We ran B2GP-PLYP-D3(BJ)//ωB97X-D3(BJ) on the gas-phase dissociative ionization e⁻ + AlF(OH)2 → Al(OH)2 + F⁺ + 2 e⁻ (remark: not checked against measurements) and found that its thermochemical threshold at 0 K is 24.08 eV. We ran r2SCAN+rVV10//rev-vdW-DF2 on CF2CCHCCF(ads) → CCCHCCF2(ads) + F(ads) on Al-terminated θ-phase CuAl2(001) (remark: the same calculation in rev-vdW-DF2 missed its lab check; the saddle has no imaginary mode on a rigid slab; the saddle is mainly another motion than the bond's breaking; the top lies below the separated reactants or products) and found that its energy barrier for the surface reaction from the adsorbed initial state is -0.04 eV and its apparent activation energy relative to the gas-phase reactant is -4.80 eV. When ZrO2 (polar orthorhombic Pca2₁) doped with Fe on 6.25% of the cation sublattice and charge-balanced by vacancies on 1.56% of O sites (cell and ions relaxed to zero stress, single Zr30Fe2O63 SQS cell) is calculated with r2SCAN+rVV10 (remark: not checked against measurements), the average high-frequency dielectric constant ε_∞ is 5.14. We ran harmonic transition-state theory on rev-vdW-DF2 on the reaction CH3CH* → CH3* + CH* on Si-terminated tetragonal MoSi2(112) (remark: this method missed its lab check on barriers; the surface itself rearranges) and found that its log10 k_b (s⁻¹ per site, unit coverages) at 300 °C is -9.4. When gaseous RhCp(NMe3) (name: (cyclopentadienyl)(trimethylamine)rhodium) is calculated with r2SCAN-D4//ωB97X-D3(BJ) (remark: not checked against measurements; a ground state's spin is unsure; the ion is at best metastable; a dipole-bound anion wouldn't show in this basis), the adiabatic electron affinity E_ea is 0.08 eV. When dissociative electron attachment to gas-phase SbOF2 yielding SbF2⁻ + O is calculated with CCSD(T)//ωB97X-D3(BJ) (remark: not checked against measurements), the thermochemical threshold at 0 K is 1.78 eV. When isopropoxodimethylaluminium adsorbed on a full inhibitor layer of bis(dimethylamino)dimethylsilane (bound by SiMe2(NMe2)2 + H* → SiC4H12N* + C2H7N; 2.1 per nm²), less one molecule per cell, on a-SiO2 with a surface OH coverage of 4.1 per nm² (supercell area 1.45 nm², p_gas = 10 Pa) is calculated with transition-state theory on ωB97M-V//r2SCAN+rVV10 (remark: not checked against measurements; one patch of a glass that a learned potential made; the reference layer relaxed to a lower form; the slab has a lower form; with estimated vibrations), the log10 of the fractional coverage of physisorbed or chemisorbed intact molecules in equilibrium with the gas at 250 °C, not counting reactions is -0.4. When an In atom (bonded to 5 O; 3.84 Å from the defect) at an O vacancy holding one H (charge -1; as H on metal; the missing O was bonded to 1 In, 1 Ga and 1 Zn; nearest metals Zn at 1.5 Å, Ga at 1.9 Å, In at 2.2 Å, Zn at 2.7 Å and In at 3.1 Å) in amorphous InGaZnO4 of low density (5.24 g/cm³) is calculated with r2SCAN (remark: such values missed their lab check, which had only other elements; a learned potential made the glass; metals trap two of the electrons, and in HSE06 such forms are almost never as stable as charge +1), the indium-115 quadrupolar coupling C_Q is 249 MHz and the η_Q is 0.27. When the reaction Ru(acac)* + O* → Ru* + CH3C(O)2CHC(CH3)O* on Ru(10-11) (acac: acetylacetonate) is calculated with harmonic transition-state theory on RPBE//rev-vdW-DF2 (remark: close to its periodic image, so may depend on the cell's size; the saddle is only one stage's, and another may be higher; the barrier may be too low, as DFT didn't follow the whole path; DFT didn't follow the whole path; the saddle is mainly another motion than the bond's breaking), the log10 of the site-normalized forward rate constant in s⁻¹ at unit coverages, 200 °C is -8.7, the log10 of the site-normalized forward rate constant in s⁻¹ at unit coverages, 300 °C is -5.0 and the log10 of the site-normalized forward rate constant in s⁻¹ at unit coverages, 400 °C is -2.5. When the gas-phase dissociative ionization e⁻ + AlH(NEt2) → Al(NEt2) + H⁺ + 2 e⁻ is calculated with r2SCAN-D4//ωB97X-D3(BJ) (remark: not checked against measurements), the thermochemical threshold at 0 K is 15.60 eV. When the reaction O-H* + Ti(NMe2)4 → O-Ti(NMe2)3* + HNMe2 (Ti(NMe2)4 = tetrakis(dimethylamido)titanium) at a full inhibitor layer of acetic acid (bound by AcOH + OH* → C2H3O2* + H2O; 4.1 per nm²), less one molecule per cell, on a-TiO2 with a surface OH coverage of 4.1 per nm² (supercell area 1.46 nm², p_gas = 10 Pa) is calculated with transition-state theory on HSE06-D3(BJ)//r2SCAN+rVV10 (remark: not checked against measurements; from a constrained structure, not a true saddle; one patch of a glass that a learned potential made; with estimated vibrations), the Arrhenius activation energy of the reaction from the adsorbed state at 250 °C is 0.24 eV, the log10 of the rate constant from the adsorbed state in s⁻¹ at 250 °C is 5.3, the log10 of the backward rate constant (s⁻¹) at 250 °C is -2.0 and the lg of the reactive collision probability at the surface at 250 °C is -4.8. When a single Mo adatom on Pd(100) is calculated with r2SCAN+rVV10 (remark: this method missed its lab check on barriers; the adatom is metastable, as it's lower once it enters or rearranges the surface; functionals disagree on its spin; the slab's magnetism may be an artefact), the ΔE_hop, easy direction is 1.423 eV and the barrier for replacement of a surface-layer atom by the adatom (exchange process) is 0.172 eV.